DFT results

crystal  space group  case  theory  remark  result
alpha-aluminum oxide  R-3c  fluorine dopant on an oxygen site next to a zirconium dopant on an aluminum site, charge -2  DFT-r2SCAN  such values missed their lab check, which had only other elements  defect-induced change in the 2p binding energy of one aluminum atom 1.9 Å from the center of the defect (initial-state model, relative to the perfect crystal) -1.12 eV; defect-induced change in the 2p binding energy of one aluminum atom 2.2 Å from the center of the defect (initial-state model, relative to the perfect crystal) -1.70 eV; defect-induced change in the 2p binding energy of one aluminum atom 2.5 Å from the center of the defect (initial-state model, relative to the perfect crystal) -1.42 eV; defect-induced change in the 2p binding energy of one aluminum atom 2.7 Å from the center of the defect (initial-state model, relative to the perfect crystal) -0.24 eV
zinc-blende aluminum arsenide  -  carbon dopant on an arsenic site next to a tellurium dopant on an arsenic site, charge 0  DFT-r2SCAN  such values missed their lab check, which had only other elements; one k-point can split like atoms by about 0.3 eV  defect-induced change in the 2p binding energy of one aluminum atom 1.4 Å from the center of the defect (initial-state model, relative to the perfect crystal) 0.15 eV; initial-state Al 2p core-level binding-energy shift relative to the perfect crystal, averaged over 2 atoms 2.8 Å from the defect center -0.06 eV; initial-state Al 2p core-level binding-energy shift relative to the perfect crystal, averaged over 2 atoms 3.4 Å from the defect center 0.23 eV; defect-induced change in the 2p binding energy of one aluminum atom 3.8 Å from the center of the defect (initial-state model, relative to the perfect crystal) -0.14 eV; defect-induced change in the 2p binding energy of one aluminum atom 4.5 Å from the center of the defect (initial-state model, relative to the perfect crystal) 0.34 eV; initial-state Al 2p core-level binding-energy shift relative to the perfect crystal, averaged over 2 atoms 6.4 Å from the defect center -0.14 eV